1. rutile (titanium dioxide), Os at the Ti position, charge +3, spin 1/2, about D2h symmetry, nucleus: Os with 6 O at 1.84 to 1.88 Å, part of the defect and with the most spin: DD-PBE0 on HSE06 geometries (remark: transition-metal guests' couplings missed their lab check; much of the isotropic part may be the PAW potential's error; the PAW potential made test molecules' isotropic parts too large; the orbital term is left out, and may be large; the isotropic part lacks core polarization) ¹⁸⁹Os isotropic hyperfine coupling constant -296 MHz